Ga2GeSiO7 in Cm, No. 8, (010) facet, film 12.2 angstroms in thickness; LDA; theoretical band-gap energy: 1.85 eV